First-principles data

* P21/c MoO2(100) on Pnma TaVO5(100), fit 2: r²SCAN+rVV10 with HSE06 band edges (remark: this method failed a lab check: a barrier's change between two metals on one substrate) n-type SBH 0.0191 eV, p-type SBH 3.48 eV
* Fm-3m Cu(111) on P-6m2 GaSe(0001), fit 2: r²SCAN+rVV10 shortest interfacial contact distance 2.50 Å, dipole-induced potential shift at the interface 0.950 eV